Simulation summary

Calculations on Co1 Cu1 Hf1 Ti1 [F-43m, #216] with r2SCAN meta-GGA yield a net spin moment of 0.03 Bohr magnetons per atom.
With r2SCAN+rVV10, we obtain for Bi1 Ho1 K2 S4 [P2/m, #10] a valence-band hole effective mass at an angle of 2° to a of 0.44 mₑ, a m_h* (∥ b) of 2.4 mₑ and an effective mass of holes at 2° to the ab-plane normal of 6.9 mₑ.
With r2SCAN meta-GGA, we obtain for Pd9 Sn2 Ta1 [P4/mmm, #123] an average interband ε₂ between 800 and 2500 nm of 42.
Calculations on Pd3 Pt2 Sn2 [C2/m, #12] with r2SCAN meta-GGA yield a 400–700 nm absorption cross section per volume of a sphere in water in the small-particle limit of 22 μm²/μm³ and a 700–1350 nm absorption cross section per volume of a sphere in water in the small-particle limit of 5.5 μm²/μm³.